Simulation summary

Task: estimate the r²SCAN result for monoclinic SnSO4 (P21/m, #11).
Answer: calculated density 3.92 g cm⁻³ and cohesive energy per atom 4.39 eV/atom
Experiment gives SnSO4 (orthorhombic, Pnma) a density of 4.15 g/cm³ (298 K).

Q: What does r²SCAN give for orthorhombic GeH3Cl (Cmc21, #36)?
A: The electric field gradient Vzz at the Cl site is 19.84 10²¹ V/m², the ηQ(Cl) is 0.12, the pure quadrupole resonance frequency of ³⁵Cl is 19.64 MHz and the ³⁵Cl NQCC is 39.19 MHz.

Q: What does PBEsol give for orthorhombic LiPd3H2 (Cmmm, #65)?
A: The maximum-to-minimum directional resistivity ratio is 2.12, the phonon-limited resistivity along the most conductive direction at 300 K is 9.70 micro-ohm cm, the electrical resistivity of a square nanowire 8 nm wide at 300 K is 18.8 micro-ohm cm, the τ_Drude(300 K) is 16.2 fs, the DFT-PBEsol intraband plasma frequency is 4.82 eV and the ρph(77 K) from Ziman's resistivity formula is 1.39 micro-ohm cm.

Q: What does r²SCAN give for cubic LiGdIrH6 (F-43m, #216) (remark: the magnetic order is undecided)?
A: The net magnetic moment μ is 0.00 μB/atom.

Q: What does r2SCAN, averaged at 300 K give for CuZn2AlS4 (I-4)?
A: The avg. mh* is 1.43 m_e.

Task: estimate the HSE06 result for tetragonal CsAlGeS4 (I-4, #82).
Answer: calculated minimum direct band gap 4.37 eV

Q: What does r²SCAN give for β-TeO2 (Pbca)?
A: The electron band mass is 0.59 m_e.

Q: What does r²SCAN give for monoclinic CsLa(CN2)2 (C2, #5)?
A: The calculated density is 3.73 g cm⁻³ and the cohesive energy per atom is 5.67 eV/atom.

Q: What does HSE06 give for monoclinic B2TeO6 (P21/c, #14)?
A: The calculated E_gap is 5.45 eV.

Task: estimate the isotropic Eliashberg theory in PBEsol result for trigonal La2PI2 (P-3m1, #164).
Answer: isotropic Eliashberg Tc 0.0 K

Task: estimate the r2SCAN+rVV10 result for hexagonal NaMgBi (P63mc, #186).
Answer: V/N 27.5 Å³/atom

Task: estimate the r²SCAN result for TiAl3-type TaNi3.
Answer: E_form -0.34 eV/atom

Task: estimate the r²SCAN result for monoclinic RbLiSnO2 (C2/m, #12).
Answer: electron band mass 0.95 m_e

Q: What does r²SCAN give for monoclinic CaHo3Ni4B16 (Pm, #6) (remark: 4f moments left out)?
A: The net magnetic moment μ is 0.00 μB/atom.

Task: estimate the r²SCAN result for RbGaSe2 (C2/c).
Answer: net magnetic moment μ 0.00 μB/atom

Task: estimate the r²SCAN result for hexagonal AlNbO3 (P-6m2, #187).
Answer: E_form -2.93 eV/atom

Task: estimate the r2SCAN+rVV10 result for tetragonal KCuZnS2 (I-4m2, #119).
Answer: calculated Kane energy at the minimum direct band gap 1.60 eV

Task: estimate the r2SCAN's bands fitted to HSE06's (with spin-orbit coupling) result for monoclinic RbKCu2H4 (C2, #5) (temperature: 600, bands: hse06, doping: 21).
Answer: band gap (+) or band overlap (−) of the band structure used, in HSE06 with SOC 2.47 eV

Task: estimate the r²SCAN result for rhombohedral MgInCl3 (R-3c, #167).
Answer: high-frequency dielectric constant 3.87

Task: estimate the r2SCAN+rVV10 result for rhombohedral SbPI6 (R3, #146).
Answer: E_form -0.20 eV/atom

Task: estimate the DD-r2SCANH with spin-orbit coupling result for orthorhombic SrGe2B2O8 (Pnma, #62).
Answer: calculated E_gap 7.97 eV

Task: estimate the r2SCAN+rVV10 result for hexagonal TlMo3S3 (P63/m, #176).
Answer: E_form -0.67 eV/atom

Q: What does r2SCAN+rVV10 give for monoclinic Hg2AsP2Br (C2/c, #15)?
A: The net magnetic moment μ is 0.00 μB/atom.

Q: What does PBE give for orthorhombic Ru2Rh (Cmcm, #63)?
A: The V/N is 13.8 Å³/atom.

Task: estimate the r2SCAN+rVV10 result for cubic Rb2HgCdBr6 (Fm-3m, #225).
Answer: calculated minimum direct band gap 0.17 eV

Task: estimate the a learned potential, at 300 K with vibrations, on a structure that the potential relaxed and DFT didn't result for cubic RhIrAs (F-43m, #216).
Answer: volume at 300 K from a machine-learned potential including vibrational effects 15.43 Å³/atom

Q: What does the Bethe-Salpeter equation (on r2SCAN's bands) give for monoclinic Ge2BrCl7 (Pm, #6)?
A: The Eb^BSE (lowest singlet exciton) is 1.923 eV, the energy offset ΔE of the lowest optically bright exciton from the lowest singlet state is 843 meV and the singlet–triplet energy gap ΔEST is 434.9 meV.

Task: estimate the PBEsol result for trigonal Ni2CuAgSn4 (P-3m1, #164).
Answer: room-temperature resistivity 8.5 micro-ohm cm

Task: estimate the r2SCAN+rVV10 result for hexagonal BN.
Answer: net magnetic moment μ 0.00 μB/atom

Task: estimate the HSE06 result for trechmannite (AgAsS2).
Answer: calculated E_gap 2.16 eV
When AgAsS2 (phase not stated) is measured, the band gap is 2.08 eV (295 K, indirect, polarization perpendicular to crystal axis, indirect absorption edge).

Q: What does PBEsol against the same mixture give for rhombohedral CdCN2 (R-3m, #166) (compare: mixture)?
A: The PBEsol energy relative to the mixture of competing phases is 72 meV/atom.

Q: What does HSE06 give for tetragonal AgAlSe2 (P-4m2, #115)?
A: The calculated E_gap is 1.81 eV.
In the lab, AgAlSe2 (chalcopyrite, I-42d) shows a band gap of 2.55 eV.